DFT results

Calculations on orthorhombic TaVMn2 intermetallic (space group Pmma) with r²SCAN yield a d_NN(V–Mn) of 2.54 Å and a d_NN(Ta–Mn) of 2.59 Å.
Calculations on trigonal ZnHgKRbAs2 (space group P3m1) with r2SCAN+rVV10 yield an imaginary part of the dielectric constant due to interband transitions at 3 eV of 9.3 and an imaginary part of the dielectric constant due to interband transitions at 5 eV of 4.4.